Simulation summary

Within RPBE//r2SCAN+rVV10, the reaction Si2H6(g) → SiH3* + SiH3* (dissociative adsorption) at the two atoms of one dimer (bare As and bare As) on clean AlAs(001) c(4×4)β (the dimer is the middle one of its block, 1.28 nm² cell) (remark: r2SCAN+rVV10 missed its lab check on barriers) is found to have an activation energy from the adsorbed state of 1.70 eV, a saddle-point energy relative to the reactant asymptote of 2.04 eV and a largest energy rise from any state to any later state along the reaction coordinate of 2.04 eV.
Within r2SCAN on r2SCAN+rVV10 geometries, the reaction Hf-O + CH3OH → Hf-OCH3 + H-O of one molecule with one Hf-O bond in amorphous HfSiO4 (at one 2.02 Å bond picked as typical, with the attacked Hf bonded to 6 O, and the leaving O to 3 Hf at angles of 113° and 147° to the bond) (remark: barely checked against measurements; a learned potential made the glass; other bonds change too; probably about 0.2 eV too low, to judge by coupled cluster on molecules; the search is unsure in glasses with a metal; includes the molecule's move from another atom, where it may react more easily; the attacked bond doesn't fully break) is found to have an activation energy relative to the molecule's lowest-energy state next to the bond of 0.79 eV.
The ligand transfer F* + In(CH3)3 → CH3* + InF(CH3)2, which hands CH3 to a top Zr atom (originally bonded to 6 F) on ZrF4 (β polymorph), (-111) surface (1.80 nm² cell) was studied in ωB97M-V//r2SCAN+rVV10 (remark: r2SCAN+rVV10 missed its lab check on barriers; a higher saddle may lie on the way; a ligand has nearly transferred in the adsorbed state; a lower path may exist; the barrier may be largely the molecule's release from another site; the saddle may be that of another motion), where its activation energy from the adsorbed state equals 0.51 eV.
Within RPBE//r2SCAN+rVV10, the reaction Et* → CH2=CH2* + H* (ligand's decomposition on a metal; following C2H6 → Et* + H) on clean Rh(111) (0.99 nm² cell) (remark: its electronic state is in doubt; r2SCAN+rVV10's magnetism here may be an artefact) is found to have an activation barrier of 0.52 eV and an activation energy of the reverse reaction of 0.60 eV.
The reaction O-H* + Si2Cl6 → O-Si(SiCl3)Cl2* + HCl (first ligand exchange; SiCl3 = trichlorosilyl) on hydroxylated rutile SnO2(110), with 4.7 terminal OH and 4.7 bridging OH per nm² (1.29 nm² cell) was studied in ωB97M-V//r2SCAN+rVV10 (remark: r2SCAN+rVV10 missed its lab check on barriers; a barrierless path may exist; sensitive to the slab's thickness), where its activation energy from the adsorbed state equals 0.32 eV, its ΔETS with reactants at infinite separation as reference equals -0.25 eV, its reverse barrier from the adsorbed products equals 0.62 eV and its overall reaction barrier, maximum energy rise from any state to a subsequent state, including product desorption equals 0.32 eV.
The reaction Y-O-H* + SiCl4 → Y-O-SiCl3* + HCl (next cycle's ligand exchange; following O-H* + YCp3 → O-Y(C5H5)2* + CpH and then O-Y(C5H5)2* + H2O → O-Y(C5H5)(OH)* + CpH and then O-Y(C5H5)(OH)* + H2O → O-Y(OH)2* + CpH; the grafted Y is bonded to three O and one OH of the surface) on hydroxylated α-cristobalite SiO2(101) (single silanols, 4.9 OH/nm²) (1.63 nm² cell) was studied in r2SCAN+rVV10 (remark: this method missed its lab check on barriers; a barrierless path may exist; a higher saddle may lie on the way; a surface group had already gained or lost an atom, unlike in the equation; the starting fragment isn't quite the equation's), where its activation energy from the adsorbed state equals 0.65 eV, its saddle-point energy relative to the reactant asymptote equals -0.47 eV, its Eb,rev from an intermediate state equals 1.36 eV and its effective barrier with desorption included (largest climb from any state to a later one along the reaction path) equals 0.74 eV.
The etch step (*Si)(*SiH)2Si(CH3) + H2O(g) → (*Si)(*SiH)Si(CH3)(OH) + *SiH2 (H2O breaking the Si-Si chain bond) on Si(110) with a single hydrogen atom chemisorbed on each first-layer silicon atom (1.25 nm² cell) was studied in HSE06-D3(BJ)//r2SCAN+rVV10 with a ωB97M-V cluster correction (remark: r2SCAN+rVV10 missed its lab check on barriers), where its activation energy from the adsorbed state equals 2.75 eV, its saddle-point energy relative to the separated-reactant asymptote equals 2.59 eV and its reverse barrier height equals 2.00 eV.
Within r2SCAN+rVV10, the etch step (*Ge)SiH2(OH) → *GeH + SiH(OH)(g) (SiH(OH) leaving) on Ge(111) with a single hydrogen atom chemisorbed on each first-layer germanium atom (1.25 nm² cell) (remark: this method missed its lab check on barriers; the products lie above the transition state; the saddle covers only part of the step) is found to have an energy barrier of 2.07 eV and an effective barrier (largest energy rise from an earlier to a later state along the pathway, including desorption) of 2.55 eV.
Within r2SCAN+rVV10, the reaction C2H5* → H* + C2H4(g) (β-hydride elimination; the group's β H atom goes to a surface Sb atom that is three or more bonds from its site) at two bonded surface atoms (In-C2H5 and bare Sb) on otherwise unpassivated InSb(110) surface (1.80 nm² cell) (remark: not checked against measurements) is found to have an Ea from the start of the path of 1.59 eV, a reverse barrier from the adsorbed products of 0.09 eV and an overall reaction barrier, maximum energy rise from any state to a subsequent state, including product desorption of 1.70 eV.
The etch step CHF3(g) → CHF2 (on 1 La and 1 O) + F (on 3 La), with the surface's La-O formed (CHF3 breaking its C-F bond) on bare (0001) face of hexagonal-phase La2O3 (1.20 nm² cell) was studied in r2SCAN+rVV10 (remark: not checked against measurements; a lower path may exist), where its activation energy from the adsorbed state equals 2.12 eV, its saddle-point energy relative to the separated-reactant asymptote equals 1.73 eV, its reverse barrier height equals 3.77 eV and its ΔE‡_overall (maximum of Ej − Ei with state j after state i) equals 2.12 eV.
Within ωB97M-V//r2SCAN+rVV10, the ligand transfer F* + B(CH3)3 → CH3* + BF(CH3)2, which hands CH3 to a top Hf atom (originally bonded to 6 F) on non-crystalline HfF4 (1.39 nm² cell) (remark: r2SCAN+rVV10 missed its lab check on barriers; a lower path may exist; one site of one small amorphous model) is found to have an activation energy from the adsorbed state of 0.58 eV, a saddle-point energy relative to the separated reactants of 0.16 eV, a reverse barrier from the adsorbed products of 0.15 eV and an overall activation energy with desorption included, taken as the largest climb from any state to a later one of 1.12 eV.
Within HSE06-D3(BJ)//r2SCAN+rVV10, the reaction SiH4(g) → SiH3* + H* (dissociative adsorption; SiH3 goes to the As atom and H to the In atom) at two bonded surface atoms (bare In and bare As) on clean InAs(110) (1.57 nm² cell) (remark: r2SCAN+rVV10 missed its lab check on barriers) is found to have an activation energy from the adsorbed state of 1.25 eV, a ΔETS with reactants at infinite separation as reference of 0.82 eV, an activation energy of the reverse reaction of 0.28 eV and an overall barrier height, largest energy difference between any state and a later, higher one of 1.25 eV.
The reaction O-H* + SiH3(NiPr2) → O-SiH3* + HNiPr2 (first ligand exchange) on Si0.5Ge0.5(100) with Si–OH and Ge–H on each Si–Ge dimer, placed on alternate sides of the dimer row (1.22 nm² cell) was studied in RPBE//r2SCAN+rVV10 (remark: r2SCAN+rVV10 missed its lab check on barriers; one random arrangement of the alloy), where its activation energy from the adsorbed state equals 0.30 eV, its ΔETS with reactants at infinite separation as reference equals 0.68 eV, its reverse barrier from the adsorbed products equals 1.00 eV and its overall reaction barrier, maximum energy rise from any state to a subsequent state, including product desorption equals 0.68 eV.
The reaction BH3(g) → BH2* + H* (dissociative adsorption) at the two atoms of one dimer (bare Si and bare Si) on otherwise H-covered 3C-SiC(001)-2×1 (1.52 nm² cell) was studied in HSE06-D3(BJ)//r2SCAN+rVV10 (remark: r2SCAN+rVV10 missed its lab check on barriers), where its activation energy from the adsorbed state equals 0.17 eV, its ΔETS with reactants at infinite separation as reference equals -1.75 eV and its activation energy of the reverse reaction equals 1.92 eV.
The ligand transfer Cl* + HBr → Br* + HCl, which hands Br to a top Cu atom (originally bonded to 3 Cl) on CuCl(110) facet (1.60 nm² cell) was studied in HSE06-D3(BJ)//r2SCAN+rVV10 (remark: r2SCAN+rVV10 missed its lab check on barriers; a lower path may exist; the whole slab distorted, so it may not be the real surface), where its activation energy from the adsorbed state equals 0.46 eV, its saddle-point energy relative to the separated reactants equals 0.03 eV, its reverse barrier from the adsorbed products equals 0.69 eV and its overall activation energy with desorption included, taken as the largest climb from any state to a later one equals 0.46 eV.
The reaction AlCl3(g) + H* → AlCl2* + HCl(g) (exchange with a surface group; the molecule's Cl atom bonds to the surface group's H atom, and the rest of the molecule stays on the surface) at a surface N atom on H-covered InN(000-1) (H on three top atoms in four, 1.30 nm² cell) was studied in RPBE//r2SCAN+rVV10 (remark: not checked against measurements), where its activation energy from the adsorbed state equals 2.63 eV, its ΔETS with reactants at infinite separation as reference equals 0.23 eV, its barrier for the back reaction out of an intermediate equals 0.36 eV and its overall reaction barrier, maximum energy rise from any state to a subsequent state, including product desorption equals 2.63 eV.
The ligand transfer F* + Si(CH3)3(OCH3) → OCH3* + SiF(CH3)3, which hands OCH3 to a top Al atom (originally bonded to 3 O and 3 F) on fluorinated α-Al2O3(0001) with 15.3 F/nm² (1.37 nm² cell) was studied in ωB97M-V//r2SCAN+rVV10 (remark: r2SCAN+rVV10 missed its lab check on barriers; a surface atom is also pulled from its site), where its activation energy from the adsorbed state equals 2.45 eV, its saddle-point energy relative to the separated reactants equals 2.00 eV and its reverse barrier from the adsorbed products equals 0.72 eV.
Within r2SCAN+rVV10, the etch step (*N)(*O)2Si(NH2) + HF(g) → (*N)(*O)2SiF + NH3(g) (HF replacing NH2, with a neighbouring group of the surface as the proton's relay) on amorphous Si2N2O with 1.7 NH2, 3.4 OH and 3.4 NH per nm² (at the Si that starts bonded to O at 1.63, O at 1.64, N at 1.71 and N at 1.72 Å, whose 1.71 Å bond breaks, 1.18 nm² cell) (remark: this method missed its lab check on barriers; its edge-sharing tetrahedra may be unusually reactive; one patch of a glass that a learned potential made; one site of one small amorphous model; the surface is metastable, as it has a lower form) is found to have an activation energy from the adsorbed state of 0.70 eV, a saddle-point energy relative to the separated-reactant asymptote of -0.29 eV and a reverse energy barrier ΔE‡ relative to an intermediate of 1.07 eV.
Within r2SCAN+rVV10, the reaction O-H* + O-SiH(NMe2)2* → (O)2SiH(NMe2)* + HNMe2 (later ligand exchange; following O-H* + SiH(NMe2)3 → O-SiH(NMe2)2* + HNMe2; the grafted Si is bonded to one O of the surface) on hydroxylated monoclinic-phase HfO2(-111) at 2.3 terminal plus 2.3 bridging OH per nm² (1.31 nm² cell) (remark: this method missed its lab check on barriers; a higher saddle may lie on the way; other bonds change too) is found to have an activation energy of 0.96 eV.
The reaction Ta-O + H2S → Ta-SH + H-O of one molecule with one Ta-O bond in non-crystalline Ta2O5 (at one 1.94 Å bond picked for a low product, with the attacked Ta bonded to 6 O, and the leaving O to 2 Ta at an angle of 133° to the bond) was studied in PBE0-D3(BJ) on r2SCAN+rVV10 geometries (remark: barely checked against measurements; a learned potential made the glass; other bonds change too; probably about 0.2 eV too low, to judge by coupled cluster on molecules; the search is unsure in glasses with a metal; includes the molecule's move from another atom, where it may react more easily; the attacked bond doesn't fully break; a higher saddle may lie on the way), where its activation energy relative to the molecule's lowest-energy state next to the bond equals 3.64 eV.
The ligand transfer F* + SnCl4 → Cl* + SnFCl3, which hands Cl to a top Li atom (originally bonded to 5 F) on LiF(100) facet (1.18 nm² cell) was studied in HSE06-D3(BJ)//r2SCAN+rVV10 (remark: r2SCAN+rVV10 missed its lab check on barriers; no saddle was found), where its activation energy from the adsorbed state equals 1.31 eV and its overall activation energy with desorption included, taken as the largest climb from any state to a later one equals 1.31 eV.
The reaction Mg-O + NH3 → Mg-NH2 + H-O of one molecule with one Mg-O bond in non-crystalline MgSiO3 (at one 2.09 Å bond picked as typical, with the attacked Mg bonded to 5 O, and the leaving O to 1 Si and 3 Mg at angles of 91°, 95° and 104° to the bond) was studied in rev-vdW-DF2 on r2SCAN+rVV10 geometries (remark: barely checked against measurements; a learned potential made the glass; other bonds change too; probably about 0.2 eV too low, to judge by coupled cluster on molecules; the search is unsure in glasses with a metal; includes the molecule's move from another atom, where it may react more easily; a higher saddle may lie on the way), where its activation energy relative to the molecule's lowest-energy state next to the bond equals 0.59 eV.
Within rev-vdW-DF2//r2SCAN+rVV10, the reaction N-TaCl4* + N2H4 → N-TaCl3(NHNH2)* + HCl (co-reactant's ligand exchange; following N-H* + TaCl5 → N-TaCl4* + HCl; the grafted Ta is bonded to one N of the surface; one surface proton has also moved) on β-Si3N4(0001) with 6.0 NH2 and 6.0 NH per nm² (1.50 nm² cell) (remark: r2SCAN+rVV10 missed its lab check on barriers; a higher saddle may lie on the way; other bonds change too) is found to have an activation energy from the adsorbed state of 1.15 eV, a saddle-point energy relative to the reactant asymptote of 0.24 eV and an Eb,rev from an intermediate state of 0.41 eV.
Within r2SCAN+rVV10, the reaction SiH2Cl2(g) + H* → SiH2Cl* + HCl(g) (exchange with a surface group; the molecule's Cl atom bonds to the surface group's H atom, and the rest of the molecule stays on the surface) at a surface N atom on H-covered AlN(000-1) (H on three top atoms in four, 1.00 nm² cell) (remark: not checked against measurements; a higher saddle may lie on the way) is found to have an activation energy from the adsorbed state of 3.18 eV, a saddle-point energy relative to the reactant asymptote of 1.62 eV and a reverse barrier from the adsorbed products of 1.74 eV.